Simulation summary

r²SCAN predicts that triclinic SrAsO3 (P1, triclinic) has a mean on-site force constant Φii of Sr of 111 N/m, a mean on-site force constant Φii of As of 607 N/m and a mean on-site force constant Φii of O of 235 N/m.

r²SCAN gives orthorhombic CuMnSbS4 (Imma, orthorhombic) (temperature: 300 K) (remark: metallic, and in good metals electrons carry most of the heat; the lattice part leaves out scattering by electrons, so may be too high) an a-axis κph within one 100 nm crystallite of 2.1 W m-1 K-1, an intragranular κ_lat along the b axis (grain size 100 nm) of 2.5 W m-1 K-1 and a c-axis lattice thermal conductivity of a single 100 nm grain of 2.0 W m-1 K-1.

r²SCAN gives Ta2V3Si (P63/mmc) a vibrational contribution to the free energy at 50 K of 38 meV atom⁻¹, a vibrational contribution to the free energy at 100 K of 36 meV atom⁻¹, a vibrational contribution to the free energy at 200 K of 21 meV atom⁻¹, a vibrational contribution to the free energy at 298 K of -4 meV atom⁻¹, a vibrational contribution to the free energy at 600 K of -123 meV atom⁻¹ and a vibrational contribution to the free energy at 1000 K of -339 meV atom⁻¹.

r²SCAN and r²SCAN+rVV10 gives C12H22CaO14 (C2) (remark: signs depend on the cell's orientation) a r63 Pockels coefficient of -0.03 pm/V and a r12 Pockels coefficient of 0.02 pm/V.